DFT results

Task: estimate the sX-LDA result for HfPtO4 [C2/m] (remark: doubtful: it includes the strain energy of another functional's geometry).
Answer: total-energy difference E − E_I41md 192.8 meV/atom